According to SevenNet-l3i5 (machine-learned potential), rhombohedral LaPtAl4Ge2 in R-3m, #166 (remark: without LO-TO splitting) has a highest zone-center phonon of 266 cm⁻¹.

According to GGA-PBEsol, InAl5N4As2 in R3 (+1.6% biaxial strain in the (0001) plane) (remark: without LO-TO splitting) has a highest zone-center phonon of 764 cm⁻¹.

According to r²SCAN, cubic LiTaRuSn in F-43m, #216 has an electron effective mass of 0.44 electron masses.

At the AM05 level, rhombohedral Ba2OsBiO6 in R-3, #148 (at 6 GPa) (remark: not the ground state; doubtful: the gap is so narrow that the bands may be crossed or inverted) shows a theoretical band gap of 0.10 eV.

At the GW (G₀W₀@PBEsol) level, triclinic Ba2TlInBr5Cl in P1, #1 (in the unit cell of Sr2TlInBr5Cl) shows a theoretical smallest direct gap of 4.943 eV.

According to GGA-PBEsol, tetragonal KCoO2 in P4/nmm, #129 ((001) in-plane biaxial strain of +1%) (remark: not the ground state) has a lowest optical phonon at the zone centre (negative if imaginary) of 96.14 cm⁻¹.

At the r²SCAN level, MoSi2-type Ti2Pd in I4/mmm, #139 shows a density of states within about 0.2 eV of the Fermi level of 0.581 states/eV per atom and a mean Fermi velocity of 4.446 10⁵ m/s.

According to GGA-PBEsol, 2H delafossite YCuO2 ((0001) in-plane biaxial strain of -0.5%) has a static dielectric constant of 10.9.

At the MACE-MPA-0 (machine-learned potential) level, orthorhombic Rb2TaCl3F in Immm, #71 (remark: doubtful: it relaxed to a cell whose proportions differ from the given one's by over 8%) shows a bulk modulus of 19 GPa.

At the r²SCAN level, monoclinic Al3PAsSb in Cm, #8 (applied [010]–[001] shear of +6.75%) shows a lowest optical phonon at the zone centre (negative if imaginary) of 54.78 cm⁻¹.

At the HISS level, cubic Ag3VTe4 in P-43m, #215 shows a theoretical smallest direct gap of 1.556 eV, a hole mass (harmonic mean over directions) of 0.476 m_e, a shear modulus (Hill average) of 7.89 GPa, a Young's modulus (Hill average) of 20.59 GPa, an elastic constant C11 of 32.34 GPa and an elastic constant C12 of 10.33 GPa.

At the GGA-PBEsol level, hexagonal TiRuGe in P6_3/mmc, #194 shows a bulk modulus of 203 GPa.

According to r²SCAN, trigonal InCdBiCl6 in P312, #149 has a static dielectric constant of 15.1.

According to HSE, orthorhombic Ca4OS3 in Pmn2_1, #31 has a lattice constant a of 9.082 Å, a lattice constant b of 7.890 Å, a lattice constant c of 5.639 Å, a density of 2.240 g/cm³, a mean distance to the nearest neighbour of 2.436 Å and a shortest distance from O to its first shell of neighbours of 2.270 Å.

According to optB88-vdW, Cs2LiRhF6 in P-3m1 has a bulk modulus of 34 GPa.

According to GGA-PBEsol, tetragonal BaNiRhGe2 in I-4m2, #119 has a theoretical band gap of 0.00 eV.

According to GGA-PBEsol, orthorhombic ScPb2TaO6 in Amm2, #38 (remark: doubtful: two programs disagree under PBEsol) has an electron effective mass of 0.34 electron masses.

According to rVV10, trigonal Sn2TaSe4Te2 in P3m1, #156 has a lowest optical phonon at the zone centre (negative if imaginary) of 14.97 cm⁻¹.

According to TASK, TiP2O6F2 in P-3m1 (-1.5% biaxial strain in the (0001) plane) has a theoretical band gap of 3.51 eV.

According to RPA@r²SCAN, tetragonal Ir2RhPt in I-4m2, #119 has a formation energy of 0.02 eV per atom.

According to PBEsol+DMFT, tetragonal Sr2Fe2OSe2F2 in I4/mmm, #139 has a largest lasting moment of a d shell in the paramagnet of 3.808 μB and a largest instantaneous moment of a d shell of 3.835 μB.

At the HSE level, BiInO3 in R3c shows a formation energy of -1.38 eV per atom.

According to rMS-RPBEl, cubic Sc3AlN4 in Pm-3m, #221 ((001) in-plane biaxial strain of +1.5%) has a theoretical smallest direct gap of 0.684 eV.

According to GGA-PBEsol, monoclinic CdHg5Se2Te4 in C2, #5 has a shear modulus (Hill average) of 13.99 GPa, a Young's modulus (Hill average) of 37.99 GPa, a highest zone-centre vibration of the computed cell of 168.3 cm⁻¹, an energy of mixing from Hg3SeTe2 and Cd3SeTe2 in the I-4m2 structure of -1.380 meV/atom, a Poisson's ratio (Hill average) of 0.358 and a longitudinal speed of sound in a polycrystal of 2.884 km/s.

At the HSE level, CsKAuSb in P21/m (at 2 GPa) shows a theoretical smallest direct gap of 1.367 eV.

According to GGA-PBEsol, orthorhombic Ba2GeSe4 in Ama2, #40 ((001) plane strained biaxially by -2.4%, remaining dimensions unchanged) has an energy relative to the unstrained cell of 6.819 meV/atom and a mean in-plane stress, positive in tension of -1.542 GPa.

According to WC, orthorhombic CaSr3S4 in Cmmm, #65 has a theoretical band gap of 2.35 eV.

At the DFT-LDA level, hexagonal Hf2TiMnAl3 in P6mm, #183 shows a theoretical band gap of 0.00 eV.

According to GGA-PBEsol, hexagonal Nb4Se3S in P-6m2, #187 has a formation energy of -0.80 eV per atom.

At the HSE level, tetragonal Sr2CoAuN in P4/mmm, #123 shows a lowest optical phonon at the zone centre (negative if imaginary) of 49.67 cm⁻¹.

According to GGA-PBEsol, monoclinic Zn4CdS2Te3 in Cm, #8 has a shear modulus (Hill average) of 24.27 GPa, a Young's modulus (Hill average) of 63.64 GPa, a highest zone-centre vibration of the computed cell of 304.5 cm⁻¹, an energy of mixing from Cd5S2Te3 and Zn5S2Te3 in the Imm2 structure of -2.280 meV/atom, a Poisson's ratio (Hill average) of 0.311 and a longitudinal speed of sound in a polycrystal of 4.051 km/s.

According to r²SCAN, monoclinic SnCd5S2Te4 in Cm, #8 has a formation energy of -0.45 eV per atom.